[r2SCAN+rVV10] CH4 adsorbed on hydroxylated monoclinic ZrO2(-111), with 4.5 bridging OH per nm², coverage 0.75 per nm², intact: min. d(C–Zr), adsorbate C to surface Zr = 3.19 angstrom, largest change in carbon-hydrogen bond length on adsorption = 0.006 angstrom